Simulation summary

Compound	Space group	Case	Functional	Remark	Result
bare wurtzite ZnO(10-10)	-	ordered monolayer of the carboxylic acid C12H22O2 (R-COOH → RCOO* + H*, R = undec-10-enyl, H* on a surface anion), 3.98 molecules/nm², 2 per cell	r2SCAN+rVV10 on rev-vdW-DF2 geometries	this kind of calculation missed its lab check; such changes were mostly too negative	change in work function on coating (the step in the vacuum level, with no band bending) -0.12 eV
RuSi	Pm-3m	Sc migration by the vacancy mechanism, on Ru's site, paired with a vacancy of Ru, rich limits set by the pure elements or spontaneous vacancies, ignoring other compounds	RPBE on r2SCAN geometries	the same calculation in r2SCAN missed its lab check; may not be converged with the cell's size; an upper bound; diffusion in real samples may be far faster	activation energy of diffusion with equilibrium vacancies (Ru-rich) 4.06 eV; activation energy of diffusion with equilibrium vacancies (Si-rich) 3.59 eV